DFT results

compound  case  functional  remark  out-of-plane component of the cation–anion relative polar displacement for cation layer 2 [angstrom]  out-of-plane component of the cation–anion relative polar displacement for cation layer 3 [angstrom]  out-of-plane component of the cation–anion relative polar displacement for cation layer 4 [angstrom]  out-of-plane component of the cation–anion relative polar displacement for cation layer 5 [angstrom]  out-of-plane component of the cation–anion relative polar displacement for cation layer 6 [angstrom]  out-of-plane component of the cation–anion relative polar displacement for cation layer 7 [angstrom]
a shorted capacitor of polar (Pca21) HfO2 (001) between Ti-ended TiN(111) electrodes  8 cation planes thick, rock-salt TiN strained to fit the film, abrupt single-domain model, polarization counted from cubic fluorite, with 1/2 O removed and 1/2 N added for each outermost cation at its top interface, polarized away from the top interface, planes counted from the interface that the polarization points away from  r2SCAN+rVV10  not checked against measurements  0.26  0.27  0.28  0.28  0.28  0.28
short-circuited Ag(110)/Hf0.5Zr0.5O2(001)/Ag(110) capacitor with a polar Pca2_1 film  cation-ordered monodomain film of 8 cation layers, fcc Ag electrodes strained to the film lattice, sharp interfaces, P relative to cubic fluorite, layer index increasing along P  r2SCAN+rVV10  not checked against measurements; the electrode is strained by up to 6.8%; an electrode reconstructed  0.28  0.26  0.27  0.28  0.28  0.32